{"compound": "PdCaGe2", "space_group": "Immm", "method": "r²SCAN", "Pd-site V_zz [×10²¹ V/m²]": -6.49, "electric field gradient asymmetry η at the palladium nucleus": 0.66, "absolute value of eQV_zz/h at the palladium nucleus [MHz]": 104, "highest pure quadrupole resonance frequency of palladium [MHz]": 29.0}
{"compound": "ordered Ga0.25Al0.75N", "space_group": "Cm", "method": "r²SCAN", "C11 [GPa]": 372, "C12 [GPa]": 111, "C13 [GPa]": 124, "C22 [GPa]": 397, "C23 [GPa]": 128, "C33 [GPa]": 374}
{"compound": "SnZnCuAgTe4", "space_group": "I-4", "method": "r2SCAN+rVV10", "shear modulus [GPa]": 19.0, "Young's modulus E [GPa]": 50.6, "Poisson's ratio": 0.33, "volumetric mass density [g cm⁻³]": 6.03, "bulk modulus (K) [GPa]": 50.4, "universal anisotropy index A^U": 0.83}
{"compound": "Mn8Ta3Si", "space_group": "P3m1", "method": "r²SCAN", "distance between nearest manganese atoms [Å]": 2.36, "shortest Mn–Si distance [Å]": 2.78, "shortest Ta–Mn distance [Å]": 2.78}
{"compound": "C16H28CoN2O8", "space_group": "P-1", "method": "r2SCAN+rVV10", "absolute value of eQV_zz/h at the cobalt nucleus [MHz]": 129, "highest pure quadrupole resonance frequency of cobalt [MHz]": 25.8}
{"compound": "Ta6NiAl2", "space_group": "P-62m", "method": "r²SCAN", "Ta 5d partial density of states at the Fermi level per eV per Ta atom": 0.64, "Ni 3d partial density of states at the Fermi level per eV per Ni atom": 0.48, "Al 3p partial density of states at the Fermi level per eV per Al atom": 0.11}
{"compound": "AgCa2Ge", "space_group": "P4/mmm", "method": "r²SCAN", "hyperbolic window width [eV]": 0.40, "mean imaginary dielectric constant ε₂ due to interband transitions at wavelengths of 800 to 2500 nm": 25}
{"compound": "langbeinite (K2Mg2S3O12)", "method": "r²SCAN", "n(K 3p) per atom summed over filled states": 6.0, "K 3p-band center vs. VBM (occupied states) [eV]": -11.28, "n(S 3p) per atom summed over filled states": 1.2, "S 3p-band center vs. VBM (occupied states) [eV]": -6.09, "n(O 2p) per atom summed over filled states": 5.0, "O 2p-band center vs. VBM (occupied states) [eV]": -2.78}
{"compound": "GaLaOS2", "space_group": "Pbcm", "method": "r2SCAN+SOC", "spin-orbit-induced spin splitting in the valence band [meV]": 0.00, "valence-band spin-splitting coefficient α [eV Å]": 0.00, "energy separation of the spin-split conduction bands [meV]": 0.00, "conduction-band spin-splitting constant α [eV Å]": 0.00}
{"compound": "BiTaTi", "space_group": "P4/nmm", "method": "r2SCAN+rVV10", "ε_2^inter(0.5 eV)": 47, "ε_2^inter(0.75 eV)": 38, "ε_2^inter(1 eV)": 43, "ε_2^inter(1.25 eV)": 25, "ε_2^inter(1.5 eV)": 23, "ε_2^inter(2 eV)": 11}
{"compound": "AgPd3Ba2Ge4", "space_group": "P-4m2", "method": "r²SCAN", "Ba-site V_zz [×10²¹ V/m²]": 1.93, "electric field gradient asymmetry η at the barium nucleus": 0.25, "absolute value of eQV_zz/h at the barium nucleus [MHz]": 11.0, "highest pure quadrupole resonance frequency of barium [MHz]": 5.56, "Ag-site V_zz [×10²¹ V/m²]": 4.52, "electric field gradient asymmetry η at the silver nucleus": 0.00}
{"compound": "Au2Tm", "space_group": "I4/mmm", "method": "r²SCAN", "remark": "metallic, and in good metals electrons carry most of the heat", "bulk-to-shear modulus ratio": 2.56, "speed of longitudinal sound waves [km s⁻¹]": 3.39, "v_t [km s⁻¹]": 1.72, "mean acoustic wave velocity [km s⁻¹]": 1.93, "Debye temperature [K]": 211, "lower limit of lattice thermal conductivity [W/mK]": 0.52}